DFT results

| compound | symmetry | system | method | calculated smallest direct gap [eV] |
|---|---|---|---|---|
| ordered AlP0.2Sb0.8 | I-4 | at 4.5 GPa | r2SCANh | 2.192 |